Computed values

TiO2:Mg (rutile, 1 Mg_Ti + 1 V_O in 8 f.u.) (pseudomorphic (110) film on RuO2, lowest-energy arrangement identified, space group P1, parent rutile axes, a ≤ b, single-domain constant-strain response at 0 K) was studied in LDA (remark: the same calculation in r2SCAN+rVV10 missed its lab check; for one orientation of the dopants; the cell is polar, so this may be a frozen ferroelectric's response; undoped rutile TiO2 comes out much too soft), where its lowest principal static dielectric constant equals 58.6, its intermediate principal value of the static permittivity tensor equals 80.7 and its highest principal value of the static permittivity tensor equals 158.

Within LDA, Ba-substituted perovskite SrTiO3 (4 Ba on Sr sites per 8 formula units) (one quasi-random cell, (001) film at +2% biaxial strain, space group Ama2, pseudocubic axes a ≤ b, single domain at 0 K and fixed strain) (remark: the same calculation in r2SCAN+rVV10 missed its lab check; for one orientation of the dopants; the cell is polar, so this may be a frozen ferroelectric's response; omits the quantum motion that keeps real SrTiO3 non-polar) is found to have a lowest principal static dielectric constant of 37.0, an intermediate principal value of the static permittivity tensor of 69.5 and a highest principal value of the static permittivity tensor of 95.2.

rutile TiO2 with 2 Al for Ti and 1 O vacancy in 8 formula units (lowest arrangement found, (110) film at +1% biaxial strain, space group Cm, the ideal rutile cell's axes a ≤ b, single domain at 0 K and fixed strain) was studied in LDA (remark: the same calculation in r2SCAN+rVV10 missed its lab check; the cell is polar, so this may be a frozen ferroelectric's response; undoped rutile TiO2 comes out much too soft), where its lowest principal static dielectric constant equals 35.1, its intermediate principal value of the static permittivity tensor equals 40.3 and its highest principal value of the static permittivity tensor equals 117.

rutile TiO2 with 1 Al for Ti and 1 F for O in 8 formula units (lowest arrangement found, stress-free, space group Cm, the ideal rutile cell's axes a ≤ b, single domain at 0 K and fixed strain) was studied in r2SCAN+rVV10 with PBEsol's Born charges and ε∞ (remark: this method missed its lab check; undoped rutile TiO2 comes out much too soft), where its lowest principal static dielectric constant equals 71.0, its intermediate principal value of the static permittivity tensor equals 79.6 and its highest principal value of the static permittivity tensor equals 121.

Within PBEsol, CaTiO3 (perovskite) ((111) film clamped to the lattice of SrRuO3, space group Pc, pseudocubic axes a ≤ b ≤ c, single domain at 0 K and fixed strain) (remark: the same calculation in r2SCAN+rVV10 missed its lab check; the cell is polar, so this may be a frozen ferroelectric's response; r2SCAN+rVV10 overestimates undoped CaTiO3's permittivity) is found to have a lowest principal static dielectric constant of 69.0, an intermediate principal value of the static permittivity tensor of 199 and a highest principal value of the static permittivity tensor of 238.

a perovskite CaTiO3 supercell of 8 formula units with 1 Ti replaced by Al and another 1 by Nb (lowest arrangement found, stress-free, space group P-1, pseudocubic axes a ≤ b ≤ c, single domain at 0 K and fixed strain) was studied in PBEsol (remark: the same calculation in r2SCAN+rVV10 missed its lab check; a very soft mode makes the permittivity uncertain along one axis; functionals disagree over twofold along one direction; r2SCAN+rVV10 overestimates undoped CaTiO3's permittivity), where its lowest principal static dielectric constant equals 176, its intermediate principal value of the static permittivity tensor equals 324 and its highest principal value of the static permittivity tensor equals 480.

Within r2SCAN+rVV10 with PBEsol's Born charges and ε∞, Be-substituted rocksalt MgO (4 Be_Mg per 16-f.u. cell) (one quasi-random cell, (001) film at 0% biaxial strain, space group P1, pseudocubic axes a ≤ b, single domain at 0 K and fixed strain) (remark: this method missed its lab check; r2SCAN+rVV10 misses the rise in permittivity seen in real (Be,Mg)O films) is found to have a lowest principal static dielectric constant of 8.69, an intermediate principal value of the static permittivity tensor of 9.09 and a highest principal value of the static permittivity tensor of 11.0.

rutile TiO2 with 2 Si for Ti in 8 formula units (one quasi-random cell, stress-free, space group Cm, the ideal rutile cell's axes a ≤ b, single domain at 0 K and fixed strain) was studied in r2SCAN+rVV10 with PBEsol's Born charges and ε∞ (remark: this method missed its lab check; the cell is polar, so this may be a frozen ferroelectric's response; undoped rutile TiO2 comes out much too soft), where its lowest principal static dielectric constant equals 49.3, its intermediate principal value of the static permittivity tensor equals 61.7 and its highest principal value of the static permittivity tensor equals 110.

Within r2SCAN+rVV10 with PBEsol's Born charges and ε∞, TiO2:Al (rutile, 2 Al_Ti + 1 V_O in 16 f.u.) (lowest arrangement found, (101) film strained 50% of the way to the lattice of RuO2, space group P1, the ideal rutile cell's axes, single domain at 0 K and fixed strain) (remark: this method missed its lab check; the rutile cell can't hold a distortion that may lower it; a very soft mode makes the permittivity uncertain normal to the film; for one orientation of the dopants; the cell is polar, so this may be a frozen ferroelectric's response; undoped rutile TiO2 comes out much too soft) is found to have a lowest principal static dielectric constant of 60.7, an intermediate principal value of the static permittivity tensor of 108 and a highest principal value of the static permittivity tensor of 530.

Within LDA, perovskite SrHfO3 with 2 substitutional N_O and 1 V_O in 8 formula units (0 K clamped monodomain response, lowest-energy atomic arrangement found, zero-stress geometry in P1, axes a_pc ≤ b_pc ≤ c_pc) (remark: the same calculation in r2SCAN+rVV10 missed its lab check) is found to have a lowest principal static dielectric constant of 24.0, an intermediate principal value of the static permittivity tensor of 26.8 and a highest principal value of the static permittivity tensor of 33.9.

Within r2SCAN+rVV10 with PBEsol's Born charges and ε∞, rutile TiO2 codoped with 2 In_Ti and 1 Mo_Ti per 8 f.u. (T = 0 K, single domain, strain fixed at the zero-stress geometry, most favorable configuration found, SG Imm2, ideal rutile cell axes, a ≤ b) (remark: this method missed its lab check; the cell is polar, so this may be a frozen ferroelectric's response; undoped rutile TiO2 comes out much too soft) is found to have a lowest principal static dielectric constant of 18.1, an intermediate principal value of the static permittivity tensor of 46.4 and a highest principal value of the static permittivity tensor of 102.

Within PBEsol, rutile-type TiO2 with 2 La on the Ti sublattice and 2 Cl on the O sublattice per 8-formula-unit cell (minimum-energy configuration among those tried, relaxed to σ = 0, SG P1, ideal rutile axes a ≤ b, one domain, 0 K, constant strain) (remark: the same calculation in r2SCAN+rVV10 missed its lab check; the rutile cell is probably only metastable; the rutile cell is partly reconstructed; undoped rutile TiO2 comes out much too soft) is found to have a lowest principal static dielectric constant of 11.8, an intermediate principal value of the static permittivity tensor of 23.9 and a highest principal value of the static permittivity tensor of 47.4.

Within LDA, NdAlO3 (perovskite) (T = 0 K, single domain, constant-strain conditions, stress-free R-3c geometry, pseudo-cubic c ≥ b ≥ a) (remark: functionals give different space groups) is found to have a lowest principal static dielectric constant of 19.2, an intermediate principal value of the static permittivity tensor of 19.2 and a highest principal value of the static permittivity tensor of 29.6.

Within PBEsol, the Ba3Zr2O7 member of the Ruddlesden-Popper homologous series ((001) film at +2% biaxial strain, space group Cmcm, the ideal Ruddlesden-Popper cell's axes a ≤ b, single domain at 0 K and fixed strain) (remark: not checked against measurements) is found to have a lowest principal static dielectric constant of 22.8, an intermediate principal value of the static permittivity tensor of 70.1 and a highest principal value of the static permittivity tensor of 180.

a perovskite SrTiO3/BaTiO3 (110) superlattice (1 and 1 cation planes in turn, stress-free, space group Pm, pseudocubic axes a ≤ b, single domain at 0 K and fixed strain) was studied in PBEsol (remark: the same calculation in r2SCAN+rVV10 missed its lab check; the cell is polar, so this may be a frozen ferroelectric's response; omits the quantum motion that keeps real SrTiO3 non-polar), where its lowest principal static dielectric constant equals 57.6, its intermediate principal value of the static permittivity tensor equals 108 and its highest principal value of the static permittivity tensor equals 282.

Within r2SCAN+rVV10 with PBEsol's Born charges and ε∞, SrTiO3 (perovskite) ((001) film clamped to the lattice of BaSnO3, space group Ima2, pseudocubic axes a ≤ b, single domain at 0 K and fixed strain) (remark: this method missed its lab check; the cell is polar, so this may be a frozen ferroelectric's response; omits the quantum motion that keeps real SrTiO3 non-polar) is found to have a lowest principal static dielectric constant of 18.7, an intermediate principal value of the static permittivity tensor of 35.3 and a highest principal value of the static permittivity tensor of 37.0.

a TiO2/GeO2 superlattice (rutile phase, (100) stacking) (cation planes per layer: 5/1, stress-free, SG P2/m, axes: ideal rutile, single domain, const. strain, T = 0 K) was studied in LDA (remark: the same calculation in r2SCAN+rVV10 missed its lab check; undoped rutile TiO2 comes out much too soft), where its lowest principal static dielectric constant equals 57.4, its intermediate principal value of the static permittivity tensor equals 87.4 and its highest principal value of the static permittivity tensor equals 218.

Within r2SCAN+rVV10 with PBEsol's Born charges and ε∞, GdScO3 (perovskite) ((001) film, -2% epitaxial strain, P21/m phase, pseudocubic a ≤ b, monodomain, at constant strain and T = 0 K) (remark: not checked against measurements) is found to have a lowest principal static dielectric constant of 19.6, an intermediate principal value of the static permittivity tensor of 25.5 and a highest principal value of the static permittivity tensor of 27.0.

Within LDA, rutile TiO2 codoped with 2 In_Ti and 1 W_Ti per 8 f.u. (T = 0 K, single domain, strain fixed at the zero-stress geometry, most favorable configuration found, SG Imm2, ideal rutile cell axes, a ≤ b) (remark: the same calculation in r2SCAN+rVV10 missed its lab check; the cell is polar, so this may be a frozen ferroelectric's response; undoped rutile TiO2 comes out much too soft) is found to have a lowest principal static dielectric constant of 25.3, an intermediate principal value of the static permittivity tensor of 66.9 and a highest principal value of the static permittivity tensor of 176.

anatase TiO2 with 1 Al for Ti and 1 V for Ti in 8 formula units (lowest arrangement found, stress-free, space group P-42m, the ideal anatase cell's axes a ≤ b, single domain at 0 K and fixed strain) was studied in LDA (remark: the same calculation in r2SCAN+rVV10 missed its lab check; functionals disagree on whether it's polar), where its lowest principal static dielectric constant equals 31.8, its intermediate principal value of the static permittivity tensor equals 71.6 and its highest principal value of the static permittivity tensor equals 71.6.

perovskite-type CaTiO3 in which lanthanum replaces 3 of the calcium atoms and aluminum replaces 3 of the titanium atoms in 8 formula units (single-domain crystal at 0 K modeled by one zero-stress SQS, strain held fixed, space group P1, pseudocubic lattice constants a ≤ b ≤ c) was studied in LDA (remark: the same calculation in r2SCAN+rVV10 missed its lab check; the perovskite cell's tilts and polarity may come from its cation order; the cell is polar, so this may be a frozen ferroelectric's response; r2SCAN+rVV10 overestimates undoped CaTiO3's permittivity), where its lowest principal static dielectric constant equals 39.7, its intermediate principal value of the static permittivity tensor equals 58.7 and its highest principal value of the static permittivity tensor equals 75.3.

Within LDA, lutetium- and tantalum-doped TiO2 anatase (1 Lu and 1 Ta in place of titanium in 8 formula units) (lowest in energy of the arrangements tried, relaxed to σ_ij = 0, P-4 space group, ideal anatase frame with a ≤ b, one domain, fixed-strain response at 0 K) (remark: the same calculation in r2SCAN+rVV10 missed its lab check; a very soft mode makes the permittivity uncertain along one axis; functionals disagree over twofold along one direction; functionals disagree on whether it's polar) is found to have a lowest principal static dielectric constant of 20.2, an intermediate principal value of the static permittivity tensor of 241 and a highest principal value of the static permittivity tensor of 241.

SrHfO3 perovskite (1 Sr_Hf + 1 O vacancy per 8 f.u.) (0 K clamped monodomain response, lowest-energy atomic arrangement found, zero-stress geometry in P1, axes a_pc ≤ b_pc ≤ c_pc) was studied in LDA (remark: the same calculation in r2SCAN+rVV10 missed its lab check), where its lowest principal static dielectric constant equals 24.8, its intermediate principal value of the static permittivity tensor equals 26.3 and its highest principal value of the static permittivity tensor equals 29.5.

rutile-type TiO2 with 1 substitutional Dy on the Ti sublattice and 1 interstitial H per 8-formula-unit cell (minimum-energy configuration among those tried, relaxed to σ = 0, SG P1, ideal rutile axes a ≤ b, one domain, 0 K, constant strain) was studied in LDA (remark: the same calculation in r2SCAN+rVV10 missed its lab check; undoped rutile TiO2 comes out much too soft), where its lowest principal static dielectric constant equals 33.7, its intermediate principal value of the static permittivity tensor equals 70.5 and its highest principal value of the static permittivity tensor equals 91.4.

perovskite SrTiO3 with 3 Ba for Sr in 4 formula units (lowest arrangement found, (110) film at 0% biaxial strain, space group Pm, pseudocubic axes a ≤ b, single domain at 0 K and fixed strain) was studied in r2SCAN+rVV10 with PBEsol's Born charges and ε∞ (remark: this method missed its lab check; for one orientation of the dopants; the cell is polar, so this may be a frozen ferroelectric's response; omits the quantum motion that keeps real SrTiO3 non-polar), where its lowest principal static dielectric constant equals 38.5, its intermediate principal value of the static permittivity tensor equals 80.8 and its highest principal value of the static permittivity tensor equals 81.7.

Within LDA, a (111) superlattice of perovskite SrTiO3 and CaZrO3 (1 and 1 cation planes in turn, stress-free, space group Pc, pseudocubic axes a ≤ b ≤ c, single domain at 0 K and fixed strain) (remark: the same calculation in r2SCAN+rVV10 missed its lab check; the cell is polar, so this may be a frozen ferroelectric's response; omits the quantum motion that keeps real SrTiO3 non-polar) is found to have a lowest principal static dielectric constant of 46.7, an intermediate principal value of the static permittivity tensor of 51.6 and a highest principal value of the static permittivity tensor of 55.3.

TiO2:La (rutile, 2 La_Ti + 1 V_O in 16 f.u.) (minimum-energy configuration among those tried, relaxed to σ = 0, SG P1, ideal rutile axes a ≤ b, one domain, 0 K, constant strain) was studied in r2SCAN+rVV10 with PBEsol's Born charges and ε∞ (remark: this method missed its lab check; the rutile cell is partly reconstructed; the rutile cell can't hold a distortion that may lower it; undoped rutile TiO2 comes out much too soft), where its lowest principal static dielectric constant equals 35.8, its intermediate principal value of the static permittivity tensor equals 71.6 and its highest principal value of the static permittivity tensor equals 81.1.

Within r2SCAN+rVV10 with PBEsol's Born charges and ε∞, CaTiO3 (perovskite) ((001) film at +3% biaxial strain, space group Pmn21, pseudocubic axes a ≤ b, single domain at 0 K and fixed strain) (remark: this method missed its lab check; the cell is polar, so this may be a frozen ferroelectric's response; r2SCAN+rVV10 overestimates undoped CaTiO3's permittivity) is found to have a lowest principal static dielectric constant of 36.1, an intermediate principal value of the static permittivity tensor of 53.7 and a highest principal value of the static permittivity tensor of 56.9.

Within r2SCAN+rVV10 with PBEsol's Born charges and ε∞, rutile-structured TiO2 ((110) film at +1% biaxial strain, space group Imma, the ideal rutile cell's axes a ≤ b, single domain at 0 K and fixed strain) (remark: this method missed its lab check; its symmetry isn't settled; undoped rutile TiO2 comes out much too soft) is found to have a lowest principal static dielectric constant of 177, an intermediate principal value of the static permittivity tensor of 213 and a highest principal value of the static permittivity tensor of 640.

a rutile TiO2 supercell (8 formula units) with 1 Si substituting for Ti ((110) film coherently strained to MoO2, space group Cm, ideal rutile axes with a ≤ b, single domain, constant strain, T = 0 K) was studied in PBEsol (remark: the same calculation in r2SCAN+rVV10 missed its lab check; for one orientation of the dopants; the cell is polar, so this may be a frozen ferroelectric's response; undoped rutile TiO2 comes out much too soft), where its lowest principal static dielectric constant equals 39.3, its intermediate principal value of the static permittivity tensor equals 75.0 and its highest principal value of the static permittivity tensor equals 85.6.

Within r2SCAN+rVV10 with PBEsol's Born charges and ε∞, rutile TiO2 with 1 Mg for Ti and 1 O vacancy in 16 formula units (lowest arrangement found, stress-free, space group Cm, the ideal rutile cell's axes a ≤ b, single domain at 0 K and fixed strain) (remark: this method missed its lab check; the cell is polar, so this may be a frozen ferroelectric's response; undoped rutile TiO2 comes out much too soft) is found to have a lowest principal static dielectric constant of 122, an intermediate principal value of the static permittivity tensor of 248 and a highest principal value of the static permittivity tensor of 365.

Within LDA, TiO2:Y (rutile, 2 Y_Ti + 1 V_O in 16 f.u.) (minimum-energy configuration among those tried, relaxed to σ = 0, SG P1, ideal rutile axes a ≤ b, one domain, 0 K, constant strain) (remark: the same calculation in r2SCAN+rVV10 missed its lab check; the rutile cell is partly reconstructed; the rutile cell can't hold a distortion that may lower it; the cell is polar, so this may be a frozen ferroelectric's response; undoped rutile TiO2 comes out much too soft) is found to have a lowest principal static dielectric constant of 35.3, an intermediate principal value of the static permittivity tensor of 72.5 and a highest principal value of the static permittivity tensor of 176.